| compound | symmetry | case | method | remark | result |
|---|---|---|---|---|---|
| tetragonal Mg₄Ag₅Bi | #123 | Pb on the Bi site, 1 in 4 | r2SCAN meta-GGA | doubtful: the k-mesh, or the interpolation on it, may be too coarse | c lattice constant 16.96 Å; average distance from the impurity site to the 14 nearest atoms 3.320 Å |
| HfSn₂S₃Se₃ | - | ultrathin sheet | r2SCAN meta-GGA | doubtful | electron affinity χ 5.50 eV |